Computed values

Hf4ZrS8Te2 (C2/m), at 1.5 GPa by rev-vdW-DF2 => calculated band-gap energy 0.00 eV
Ti2SiGeO8 (I-4m2), lattice fixed to that of Zr2SiGeO8 by SCAN+rVV10 => onset energy of strong light absorption (abs. coeff. 10/μm) 2.828 eV, reflectance (589 nm) 20.74 %, refractive index at a wavelength of 589 nm 2.673, extinction coefficient k at 589 nm 0.000, refractive index at a wavelength of 193 nm 1.514, extinction coefficient k at 193 nm 1.575
C2H8CoN2O4Te2 (P21/c), at 8 GPa by HSE (remark: doubtful) => hole effective mass (harmonic mean over directions) 0.747 m_e
C8H5NiS5 (P21), at 3 GPa by MACE-MPA-0+D3(BJ) (machine-learned potential) (remark: doubtful: it relaxed to a cell whose proportions differ from the given one's by over 8%) => softest optical mode frequency at q = 0 (negative if unstable) 30.67 cm-1
Co2CuAl4 (C2/m) by PBEsol+DMFT => largest long-lived d-shell local moment in the paramagnetic state 0.332 μB, largest instantaneous d-electron local moment 1.392 μB, quasiparticle mass enhancement 1.508
ordered Ga2S0.5Se2.5 (C2/m) by PET-OMAD-S (machine-learned potential) (remark: without LO-TO splitting) => highest Γ-point phonon frequency 243 cm-1
W5Ag3 (C2/m) by r²SCAN => volume per atom 16.4 Å³ per atom
AlNiMnNb (F-43m), lattice fixed to that of NbMnIrAl by r2SCAN+rVV10 => calculated band-gap energy 0.00 eV
CuAl2PTe2 (I-4m2) by HSE => calculated band-gap energy 1.58 eV
CuPdV3 (I4mm), (001)-plane biaxial strain: +3% by r²SCAN (remark: doubtful: two programs disagree under PBEsol) => maximum first-shell V–neighbour separation r_max 3.113 Å
Zn2BeMg2Te5 (I-4m2), ε_[110] = -2.4%, uniaxial by HSE (remark: doubtful: the cell may not be fully relaxed) => volume per atom 29.0 Å³ per atom
Pt7Hf (Fm-3m) by LDA => E_form -0.52 eV per atom
Li2Si3O7 (lithium trisilicate) (Pbcm), +1.6% axial strain along [100] at fixed cross-section by DD-r2SCANH => calculated band-gap energy 9.79 eV
W6S3O (Amm2) by r2SCAN+rVV10 => ρ 12.50 g/cm^3, ⟨dNN⟩ 2.426 Å, lattice parameter along the a axis 4.007 Å, b lattice parameter 4.005 Å, unit-cell edge length c 20.12 Å, ⟨d⟩ from the O site to its 8 NNs 2.523 Å
CsNa2SbSe4 (I-42m) by rSCAN => hole effective mass (harmonic mean over directions) 1.715 m_e
ZrSn2S3Te3 (P3m1), ε_[11-20] = -0.8%, uniaxial by HSE => D(E) averaged from about 0.2 eV below to about 0.2 eV above EF 0.126 states/eV per atom